First-principles data

Task: estimate the PBEsol result for W<sub>2</sub>MoO<sub>9</sub> in Cmmm (uniaxial [010] strain of +2%, laterally clamped) (remark: doubtful: the gap is so narrow that the bands may be inverted).
Answer: hole mass (harmonic mean over directions) 1.859 m_e

Task: estimate the LDA result for ZnO in P4<sub>2</sub>/mnm.
Answer: lowest optical phonon at the zone centre (negative if imaginary) 47.88 cm⁻¹

Task: estimate the PBEsol result for a 2D slab of C.
Answer: work function 4.31 eV

Task: estimate the rSCAN result for AlB2-type YB<sub>2</sub> in P6/mmm (uniaxial [1-100] strain of +0.75%).
Answer: density of states within about 0.2 eV of the Fermi level 0.281 states/eV per atom, mean Fermi velocity 6.571 10⁵ m/s, energy relative to the unstrained cell 0.700 meV/atom and uniaxial stress, positive in tension 2.597 GPa